crystal & symmetry & system & method & calculated E_gap [eV] \\
\hline
Y3.833In2.167WO12 & #148 & disordered solid solution & HSE06 hybrid DFT & 4.52 \\